{"compound": "diamond-cubic Ge", "space_group": "Fd-3m", "system": "C on Ge's site next to Sn on Ge's site, at the measured lattice, charge 0, C3v symmetry, local vibrational mode: the highest of 2, 2-fold degenerate", "method": "r2SCAN", "¹²C→¹³C isotope shift of the harmonic frequency for the defect's C atom [cm-1]": -19.4}
{"compound": "bismuth-doped In2O3 (Ia-3) containing 4.8×10²⁰ cm⁻³ of substitutional Bi_In (1.56% of that sublattice)", "system": "r2SCAN cell dimensions of the dopant-free crystal, periodic neutral dopants on 6-coordinate sites with O ligands, local point group -3, spin-orbit effects excluded", "method": "LAK on r2SCAN geometries", "remark": "not checked against measurements; another form is close in energy, and other methods may prefer it; the conduction band edge is ill-defined", "energy of the lowest split conduction-band-edge level in the doped crystal relative to the undoped edge [eV]": -1.016, "Bloch spectral weight of the lowest-lying level of the split CB edge [%]": 23, "dopant-induced shift of the second-lowest CBM sublevel [eV]": 0.236, "spectral weight of the second-lowest CBM-derived level [%]": 76}
{"compound": "InGaZnO4 (amorphous, quench rate = 3 K/ps)", "system": "In atom (neighbours O at 2.07, 2.16, 2.23 and 2.24 Å; nearest metal In at 3.17 Å; 1.92 Å from the defect) with the most spin in its sphere at an O vacancy holding one H (charge 0; as H on metal; the missing O was bonded to 2 In and 1 Zn; nearest metals In at 1.9 Å, In at 2.1 Å, Zn at 2.1 Å, Ga at 3.3 Å and Zn at 3.4 Å)", "method": "HSE06 on r2SCAN geometries", "remark": "a learned potential made the glass; it may ionize in a larger cell; this form is never the stable one in HSE06", "site-projected s spin magnetisation (PAW sphere) [electrons]": 0.132, "p-projected spin density integrated over the atomic PAW sphere [electrons]": 0.051, "atomic d spin population ρd within the PAW radius [electrons]": 0.005}
{"compound": "one oxygen atom introduced into the amorphous NbN structure", "system": "average over simulation cells, zero-point energy not included", "method": "RPBE on rescaled r2SCAN geometries", "remark": "not checked against measurements; a cell of the glass isn't fully settled; the settled glass's own saddles weren't calculated, which makes the barrier unsure; for H in metallic glasses such barriers are mostly above the measured ones; a learned potential made the glass", "activation energy Qp for permeation from gaseous triplet O2 on a per-atom basis [eV]": -0.83}
{"compound": "clean Ru(0001)", "system": "ordered monolayer of the phosphonic acid C18H39O3P (R-PO(OH)2 → RPO3H* + ½ H2, R = octadecyl), molecules packed at 4.54 per nm², 2 to a cell", "method": "optB88-vdW on rev-vdW-DF2 geometries", "remark": "not checked against measurements", "ΔE_rxn per molecule (vs uncoated surface + gas, negative if favourable) [eV]": -4.26}
{"compound": "•Si≡(Ge,O,Si) dangling bond near the interface of the HfO2/SiO2/Si0.75Ge0.25(001) stack with the Si0.75Ge0.25 strained to Si", "system": "0.6 Å into the Si0.75Ge0.25 from interface 1, the upper (001) face of Si0.75Ge0.25 against SiO2, total charge 0, reaction: Si• + H2O → Si-OH + H", "method": "HISS", "remark": "one path at one site in one model; the released atom ends up bonded, not free; an end point may not be fully relaxed; not checked against measurements", "energy of the transition state with respect to the neutral dangling bond plus free H2O [eV]": 0.61}
{"compound": "ordered Hf0.5Zr0.5O2", "space_group": "Pc, no. 7", "system": "La_Zr–N_O center, atomically ordered alloy, global-minimum geometry for each charge state q", "method": "HSE06", "remark": "not checked against measurements", "ΔEf (q = 0) at a hydrostatic volume change ΔV/V0 = -1.5% [meV]": 261, "ΔEf (q = 0) at a hydrostatic volume change ΔV/V0 = +1.5% [meV]": -253, "formation enthalpy change of the defect in charge state 0 with -2% equibiaxial strain in the (001) plane [meV]": 384, "formation enthalpy change of the defect in charge state 0 with +2% equibiaxial strain in the (001) plane [meV]": -345, "formation energy relative to the unstrained crystal at -1% strain under [100] uniaxial stress, defect charge 0 [meV]": 88, "formation energy relative to the unstrained crystal at +1% strain under [100] uniaxial stress, defect charge 0 [meV]": -84}
{"compound": "TS3 of aqueous Ti-O bond cleavage in Ti(OH)2F-OTi(OH)3 (a TiO2 cluster model) by H2O2 with its O-O bond intact", "system": "3 further explicit waters, etchant at 1 mol/L, a path on which the metal first binds the new group; at this point: H transfer", "method": "ωB97M-V/SMD//B3LYP-D4", "Wiberg bond order (WBO) of the titanium–oxygen bond to the leaving group": 0.70, "IAO charge on the central Ti atom [e]": 1.51, "partial charge on the leaving oxygen from intrinsic atomic orbital analysis [e]": -0.80}
{"compound": "HfSiO4", "space_group": "I41/amd", "system": "F on O's site next to Ti on Hf's site, charge +1", "method": "r2SCAN", "remark": "such values missed their lab check", "initial-state O 1s core-level binding-energy shift relative to the perfect crystal (single atom 1.9 Å from the defect center, lower value of the 2 inequivalent sites at that distance) [eV]": 0.48, "initial-state chemical shift of the oxygen 1s binding energy, referenced to the perfect lattice, for the atom with the higher value of 2 distinct kinds lying 1.9 Å from the centre of the defect [eV]": 0.64, "ΔEB(O 1s) relative to the perfect crystal (initial state, mean of 2 atoms 2.1 Å from the defect centre) [eV]": 0.52, "Si 2p binding energy shift relative to defect-free bulk in the initial-state approximation (single atom 2.2 Å from the defect centre) [eV]": 1.06, "O 1s binding energy shift relative to defect-free bulk in the initial-state approximation (single atom 3.0 Å from the defect centre) [eV]": 0.73, "ΔEB(O 1s) relative to the perfect crystal (initial state, mean of 2 atoms 3.2 Å from the defect centre) [eV]": 0.64}
{"compound": "short-circuited Ru(0001)/Hf0.5Zr0.5O2(111)/Ru(0001) capacitor with a polar Pca2_1 film", "system": "6 cation monolayers, chemically ordered alloy, epitaxially strained hcp Ru, ideal abrupt monodomain, nonpolar reference cubic fluorite, Mo substituted for the electrode metal in the plane next to the film at the top interface, P pointing toward the bottom, away from the top interface", "method": "LDA on r2SCAN+rVV10 geometries", "remark": "not checked against measurements", "n-type barrier-height shift at the top interface compared with the unmodified one [eV]": -0.57}
{"compound": "clean Co(0001)", "system": "reaction F* + SiMe3* → SiMe3F (ligand's removal by a reducing agent's fragment; following SiMe3F → SiMe3* + F*; the grafted Si is bonded to three Co of the surface), 0.84 nm² simulation cell", "method": "r2SCAN+rVV10", "remark": "not checked against measurements; a lower path may exist", "Ea [eV]": 0.99}
{"compound": "SiH3(NiPr2) adsorbed on GaN(0001), with OH on three in four of the top Ga atoms and H2O on the rest", "system": "coverage 0.95 per nm², intact", "method": "r2SCAN+rVV10", "remark": "the slab has an unscreened polarization field; the surface is metastable, as it has a lower form", "closest nonbonded H···H contact between adsorbate and surface [angstrom]": 2.09}
{"compound": "low quartz (SiO2)", "system": "P_Si–H_i center, total magnetization (μB): 0 for q = +2, 1 for q = +1", "method": "DD-r2SCAN", "remark": "it has rearranged away from the named sites; one charge is never the lowest (negative U); the pair isn't bound at some charges; from an extrapolated curve; such values missed their lab check", "E(q = +1, Req of q = +2) − E(q = +1, Req of q = +1) [eV]": 4.79}
{"compound": "Al", "space_group": "Fm-3m, no. 225", "system": "point defect K_Al", "method": "PBEsol on r2SCAN geometries", "remark": "not checked against measurements", "dissolution energy of K, referenced to bulk K [eV]": 2.81}
{"compound": "monoclinic Ga2O3", "system": "Al_Ga–Zn_Ga center, charge +1, spin 1, on the Ga site with 4 O at a mean 1.84 Å and the Ga site with 6 O at a mean 2.00 Å, about C1 symmetry, nucleus: Zn with 4 O at 1.85 to 2.02 Å, part of the defect, 2.02 Å from the atom with the most spin", "method": "r2SCAN on HSE06 geometries", "remark": "the isotropic part lacks core polarization", "⁶⁷Zn isotropic hyperfine interaction A_iso [MHz]": -12.6, "Zn-67 anisotropic HFCC A_dip (A∥ = A_iso + 2A_dip) [MHz]": 1.19}
{"compound": "N2O on clean Cu(100)", "system": "associative (non-dissociative) adsorption at 0.99 nm⁻²", "method": "r2SCAN+rVV10", "remark": "at best metastable, as a reacted form is lower in r2SCAN+rVV10", "deformation energy of the substrate [eV]": 0.36, "distortion energy of the adsorbate, E_dist,ads [eV]": 3.40, "interaction energy of the deformed adsorbate and surface [eV]": -4.28, "nonlocal dispersion contribution to the adsorption energy [eV]": -0.25, "ΔZPE of adsorption [eV]": -0.02, "highest harmonic vibrational frequency of the adsorbate [cm-1]": 1300}
{"compound": "amorphous Ga-Zn mixed oxide with a molar Ga-to-Zn ratio of 1:5", "system": "Zn atom (bonded to 4 O; 1.80 Å from the defect) at an O vacancy (charge +2; the missing O was bonded to 1 Ga and 3 Zn; nearest metals Zn at 1.8 Å, Zn at 2.1 Å, Zn at 2.3 Å, Ga at 2.5 Å and Zn at 3.2 Å)", "method": "r2SCAN", "remark": "not checked against measurements; a learned potential made the glass; without the cell's charged background, about 0.2 eV higher per unit of positive charge; with the core hole its sign may differ", "initial-state contribution to the Zn 1s binding energy shift from the average over Zn atoms in the defect-free film [eV]": 0.16, "initial-state ΔBE(Zn 1s) vs. the same atom without the defect [eV]": 0.12}
{"compound": "β-Si3N4(0001) (NH2: 6.0 nm⁻², NH: 6.0 nm⁻²)", "system": "band of the N-H stretch of weakly hydrogen-bonded NH bonded to two Si (2 modes per cell) at the reacting site after the step N-H* + N-Hf(NH2)3* → (N)2Hf(NH2)2* + NH3 (earlier: HfCl4 binds at N-H and loses Cl as HCl, then NH3 replaces the grafted group's Cl with NH2, releasing HCl (three times)), slab model with a cell area of 1.5 nm²", "method": "PBEsol", "remark": "not checked against measurements; the product may have lower forms; rough, from few k-points", "per-cell infrared absorption intensity summed over x and y in the surface plane [km/mol]": 760}
{"compound": "Pd_3/F-TiN(111) (full F layer on the next N sites)", "system": "lowest-energy flat-lying configuration", "method": "r2SCAN+rVV10", "remark": "an idealized termination", "smallest Pd-Pd separation within the cluster [angstrom]": 2.46, "minimum distance to surface F atoms [angstrom]": 3.04, "total Bader charge of the cluster [e]": 0.04, "Hirshfeld-partitioned net spin moment on the supported cluster [μB]": 1.9, "energy to detach the cluster from the support with its shape held frozen (positive if bound) [eV]": 0.59}
{"compound": "bimolecular gas-phase exchange NbI5 + TiCl4 → NbClI4 + TiCl3I", "method": "ωB97M-V//ωB97X-D3(BJ)", "Eckart tunneling correction factor for the highest transition state at 100 °C": 1, "Eckart tunneling correction factor for the highest transition state at 200 °C": 1, "Eckart tunneling correction factor for the highest transition state at 300 °C": 1, "Eckart tunneling correction factor for the highest transition state at 400 °C": 1}
{"compound": "Ni(CH3NC(CH3)NCH2)(Me-amd) adsorbed on Ni(111)", "system": "Me-amd: N,N'-dimethylacetamidinate", "method": "rev-vdW-DF2", "remark": "this method missed its lab check", "formation energy relative to Ni(s), CH4(g), NH3(g) and H2(g) [eV]": 7.39}
{"compound": "HBr/α-Al2O3(1-102) adsorption system (1.6 molecules nm⁻², initially clean surface)", "system": "in-plane supercell area: 1.22 nm2", "method": "HSE06//r2SCAN+rVV10", "change in the vacuum level from the unmodified surface, with potentials aligned deep in the slab [eV]": 1.03}
{"compound": "monoclinic ZrO2", "system": "point defect Ni_Zr, charge 0, spin 1, about C1 symmetry, nucleus: Ni with 6 O at 1.86 to 2.18 Å, part of the defect and with the most spin", "method": "r2SCAN on HSE06 geometries", "remark": "transition-metal guests' couplings missed their lab check; a lower, rearranged state exists; the orbital term is left out, and may be large", "axial nickel-61 hyperfine coupling constant b (convention A∥ = a + 2b) [MHz]": -32.0}
{"compound": "w-AlN", "system": "Y_Al–Zr_Al center, charge 0, spin 1/2, about Cs symmetry, nucleus: Al with 4 N at 1.84 to 1.90 Å, 5.59 Å from the atom with the most spin, mean of 2 alike", "method": "r2SCAN on HSE06 geometries", "e²qQ/h of ²⁷Al [MHz]": 3.30, "local spin population from Voronoi analysis [electrons]": 0.001}